the reaction Ru(tmm)(CO)3* → Ru(tmm)(CO)2* + CO* on Ru(0001) precovered with 1.9 tmm per nm², 1.59 nm² cell, tmm: trimethylenemethane; r2SCAN+rVV10//rev-vdW-DF2 (remark: the same calculation in rev-vdW-DF2 missed its lab check on clean surfaces' barriers; the clean surface's value is doubtful); energy of the transition state less that on the clean surface, both relative to the gas 0.01 eV
the reaction Mo(N(CH3)2)4* → Mo(N(CH3)2)3* + N(CH3)2* on Mo(110) precovered with 24.0 B per nm², 1.75 nm² cell; optB88-vdW//rev-vdW-DF2 (remark: the same calculation in rev-vdW-DF2 missed its lab check on clean surfaces' barriers; the saddle has no imaginary mode on a rigid slab; the surface itself rearranges; the search may have missed a lower arrangement of the layer; the clean surface's value is doubtful; the top lies below the separated reactants or products); energy of the transition state less that on the clean surface, both relative to the gas -0.38 eV